Simulation summary

r2SCAN + spin-orbit coupling gives Ga2Te2S (Imm2) an undoped electrical conductivity over relaxation time at 900 K of 0.00040 ×10¹⁸ per Ω m s.
r²SCAN gives double perovskite RuGdSr2O6 a one-dimensional r.m.s. amplitude of vibration of strontium atoms at 298 K of 0.090 Å, a one-dimensional r.m.s. amplitude of vibration of gadolinium atoms at 298 K of 0.065 Å, a one-dimensional r.m.s. amplitude of vibration of ruthenium atoms at 298 K of 0.055 Å and a one-dimensional r.m.s. amplitude of vibration of oxygen atoms at 298 K of 0.092 Å.
r²SCAN gives sodalite-type Mg4P6N12S (remark: without LO-TO splitting) a top zone-centre optical mode of 1165 1/cm.
r2SCAN+U+rVV10 and HSE06 predicts that Fe3(SO4)2(OH)5·2H2O (P1, #1) (remark: signs depend on the cell's orientation) has a piezoelectric strain tensor component d11 of -0.6 pC/N, a piezoelectric strain tensor component d12 of 1.5 pC/N, a piezoelectric strain tensor component d13 of 3.6 pC/N, a piezoelectric strain tensor component d14 of 0.3 pC/N, a piezoelectric strain tensor component d15 of 10.3 pC/N and a piezoelectric strain tensor component d16 of 2.6 pC/N.
r²SCAN predicts that orthorhombic dysprosium aluminate has a ⟨ε∞⟩ of 3.90, an average static dielectric constant of 16.4, an average polar phonon energy of 77 meV and a mean phonon energy of 50 meV. Experiment gives DyAlO3 (Pnma) a static permittivity of 18 (perovskite, ceramic, at microwave frequency).
r2SCAN + spin-orbit coupling predicts that PdTiSi (Pnma, #62) (remark: The undoped crystal's own electrons and holes change the coefficient by 10 μV/K or more up to 10²¹ per cm³ at 300 K, up to 10²¹ at 600 K and up to 10²¹ at 900 K, and the second set's often at heavier doping and lower temperature too. Those values hang on the overlap, and on giving electrons and holes the same relaxation time. HSE06 gives these bands no gap) has a carrier concentration n = p in the undoped material at 300 K of 2e+20 per cm³, a carrier concentration n = p in the undoped material at 600 K of 3.9e+20 per cm³ and a carrier concentration n = p in the undoped material at 900 K of 7.3e+20 per cm³.
r²SCAN gives SrGeS2 (Pmc2_1, #26) a mean vibrational wavenumber of the Sr sublattice of 116 1/cm, a mean vibrational wavenumber of the Ge sublattice of 141 1/cm and a mean vibrational wavenumber of the S sublattice of 210 1/cm.
r²SCAN predicts that AlNbO4 (aluminum niobate) (Pbcn, #60) (at 600 K) has a κL ∥ a (within one 100 nm grain) of 3.7 W m⁻¹ K⁻¹, a lattice thermal conductivity along the b axis within a single 100 nm grain of 2.3 W m⁻¹ K⁻¹ and a phonon thermal conductivity in the c direction inside one 100 nm grain of 3.8 W m⁻¹ K⁻¹.
r²SCAN gives CrLaS3 (Pnma, #62) (at 300 K) a frequency at which the normalised accumulated lattice thermal conductivity for 100 nm crystallites reaches 50% of 87 1/cm and a frequency at which the normalised accumulated lattice thermal conductivity for 100 nm crystallites reaches 90% of 193 1/cm.
r²SCAN predicts that NbS (niobium monosulfide) (P-6m2, #187) has an upper limit of the phonon spectrum of 387 1/cm, a phonon band centre of 247 1/cm, a ΘD from the first moment of the phonon DOS of 474 K, a largest phonon DOS gap of 49 1/cm, an E_ZPE of 45.9 meV/atom and a cV(298 K) of 0.351 J/(g K).
r²SCAN gives pyrite-type silicon diphosphide (Pa-3, #205) an electron-phonon coupling strength of 0.16, a relative contribution of the three lowest phonon branches to λ of 18 %, a Tc of 0.00 K, an anisotropic superconducting transition temperature of 0.00 K, an electronic heat capacity coefficient renormalised by electron-phonon coupling of 0.99 mJ/(K² mol of formula units) and a total DOS at the Fermi level (both spins) of 0.12 per eV per atom.
r²SCAN gives BaMg3P4O14 (P2_1/c, #14) (at 600 K) a κL ∥ a (within one 100 nm grain) of 1.7 W m⁻¹ K⁻¹, a lattice thermal conductivity along the b axis within a single 100 nm grain of 1.4 W m⁻¹ K⁻¹ and a phonon thermal conductivity in the c direction inside one 100 nm grain of 1.7 W m⁻¹ K⁻¹.